Compound  Case  Theory  Remark  Result
amorphous In-Zn oxide (In:Zn = 5:1)  In atom (bonded to 6 O; 3.64 Å from the defect) at an O vacancy holding two H (charge +2; as one H on metal and a hydroxyl; the missing O was bonded to 2 In and 1 Zn; nearest metals Zn at 1.9 Å, In at 2.3 Å, In at 2.5 Å, Zn at 2.7 Å and In at 3.4 Å)  LAK on r2SCAN geometries  such values missed their lab check, which had only other elements; a learned potential made the glass  ¹¹⁵In NMR quadrupolar coupling parameter C_Q 166 MHz
amorphous In-Ga-Zn oxide (In:Ga:Zn = 10:1:1)  In atom (bonded to 4 O; to 5 O without the defect; 2.52 Å from the defect) at an O vacancy holding one H (charge -1; as H on metal; the missing O was bonded to 4 In; nearest metals In at 2.0 Å, In at 2.5 Å, In at 2.5 Å, Ga at 2.7 Å and In at 3.2 Å)  HSE06 on r2SCAN geometries  such values missed their lab check, which had only other elements; a learned potential made the glass; it may ionize in a larger cell; metals trap two of the electrons, and in HSE06 such forms are almost never as stable as charge +1; includes a lasting rearrangement of the glass; the sign means little, as η is near 1  ¹¹⁵In NMR quadrupolar coupling parameter C_Q 251 MHz
amorphous In-Ga-Zn oxide (In:Ga:Zn = 2:1:3)  In atom (bonded to 6 O; 2.75 Å from the defect) at interstitial H (charge -1; as a hydroxyl; nearest metals Zn at 2.5 Å, In at 2.5 Å, Zn at 2.5 Å, Zn at 2.6 Å and In at 2.7 Å)  LAK on r2SCAN geometries  such values missed their lab check, which had only other elements; a learned potential made the glass; it may ionize in a larger cell; metals trap two of the electrons, and in HSE06 such forms are almost never as stable as charge +1; the sign means little, as η is near 1  ¹¹⁵In NMR quadrupolar coupling parameter C_Q 212 MHz
a-InGaO (In:Ga = 1:1)  In atom (bonded to 5 O; 3.43 Å from the defect) at an O vacancy (charge +2; the missing O was bonded to 1 In and 2 Ga; nearest metals Ga at 1.9 Å, Ga at 2.1 Å, In at 2.4 Å, In at 3.4 Å and In at 3.6 Å)  LAK on r2SCAN geometries  such values missed their lab check, which had only other elements; a learned potential made the glass  ¹¹⁵In NMR quadrupolar coupling parameter C_Q -177 MHz
amorphous In-Ga-Zn oxide (In:Ga:Zn = 3:2:1)  In atom (with a share of the trapped electrons; neighbours O at 2.13, 2.14, 2.35, 2.37 and 2.48 Å; nearest metal In at 2.98 Å; 5.54 Å from the defect) at interstitial H (charge -1; as a hydroxyl; nearest metals Ga at 2.5 Å, Ga at 2.6 Å, Ga at 2.6 Å, In at 2.8 Å and In at 2.8 Å)  DFT (r2SCAN)  such values missed their lab check, which had only other elements; a learned potential made the glass; it may ionize in a larger cell; metals trap two of the electrons, and in HSE06 such forms are almost never as stable as charge +1; includes a lasting rearrangement of the glass  ¹¹⁵In NMR quadrupolar coupling parameter C_Q 206 MHz; asymmetry parameter of the nuclear quadrupole interaction 0.30
amorphous In-Ga oxide (In:Ga = 3:1)  In atom (bonded to 5 O; 2.85 Å from the defect) at an O vacancy with one H 2.6 Å away (charge -1; as H on metal; the missing O was bonded to 3 In; the metals nearest to the vacant site are In at 1.6 Å, In at 2.2 Å, In at 2.5 Å, In at 2.8 Å and Ga at 3.0 Å)  DFT (r2SCAN)  such values missed their lab check, which had only other elements; a learned potential made the glass; it may ionize in a larger cell; metals trap two of the electrons, and in HSE06 such forms are almost never as stable as charge +1; the sign means little, as η is near 1  ¹¹⁵In NMR quadrupolar coupling parameter C_Q -187 MHz; asymmetry parameter of the nuclear quadrupole interaction 0.94
In-Ga-Zn oxide (amorphous, 5:1:6 metal atomic ratio)  In atom (bonded to 4 O and 1 H; to 5 O without the defect; 2.09 Å from the defect) at an O vacancy holding one H (charge +1; as H on metal; the missing O was bonded to 2 In and 2 Zn; nearest metals Zn at 2.0 Å, In at 2.1 Å, In at 2.1 Å, Ga at 3.7 Å and Ga at 3.7 Å)  DFT (r2SCAN)  such values missed their lab check, which had only other elements; a learned potential made the glass; includes a lasting rearrangement of the glass  ¹¹⁵In NMR quadrupolar coupling parameter C_Q -169 MHz; asymmetry parameter of the nuclear quadrupole interaction 0.17
amorphous In-Ga oxide (In:Ga = 2:1)  In atom (bonded to 6 O at 2.11 to 2.34 Å), defect-free, quenched sample 6  HSE06 on r2SCAN geometries  such values missed their lab check, which had only other elements; a learned potential made the glass  ¹¹⁵In NMR quadrupolar coupling parameter C_Q 128 MHz
a-InZnO (In:Zn = 2:1)  In atom (bonded to 5 O; 2.97 Å from the defect) at an O vacancy holding one H (charge +1; as H on metal; the missing O was bonded to 2 In and 2 Zn; nearest metals Zn at 1.8 Å, Zn at 2.0 Å, In at 2.1 Å, In at 3.0 Å and In at 3.7 Å)  HSE06 on r2SCAN geometries  such values missed their lab check, which had only other elements; a learned potential made the glass; includes a lasting rearrangement of the glass  ¹¹⁵In NMR quadrupolar coupling parameter C_Q 200 MHz
a-InZnO (In:Zn = 1:1)  In atom (bonded to 5 O; 3.96 Å from the defect) at an O vacancy with one H 2.3 Å away (charge -1; as H on metal; the missing O was bonded to 1 In and 3 Zn; the metals nearest to the vacant site are In at 1.9 Å, Zn at 2.0 Å, Zn at 2.2 Å, Zn at 2.2 Å and In at 3.0 Å)  LAK on r2SCAN geometries  such values missed their lab check, which had only other elements; a learned potential made the glass; it may ionize in a larger cell; metals trap two of the electrons, and in HSE06 such forms are almost never as stable as charge +1  ¹¹⁵In NMR quadrupolar coupling parameter C_Q -160 MHz
In-Ga-Zn oxide (amorphous, 3:1:1 metal atomic ratio)  In atom (bonded to 5 O; 3.33 Å from the defect) at interstitial H (charge -1; as H on metal; nearest metals Zn at 1.6 Å, Ga at 1.8 Å, In at 3.1 Å, In at 3.3 Å and In at 3.3 Å)  LAK on r2SCAN geometries  such values missed their lab check, which had only other elements; a learned potential made the glass; usually not the lowest form at this charge  ¹¹⁵In NMR quadrupolar coupling parameter C_Q 272 MHz
amorphous In2O3  In atom (bonded to 6 O at 2.11 to 2.27 Å), defect-free, quenched sample 5  HSE06 on r2SCAN geometries  such values missed their lab check, which had only other elements; a learned potential made the glass  ¹¹⁵In NMR quadrupolar coupling parameter C_Q -148 MHz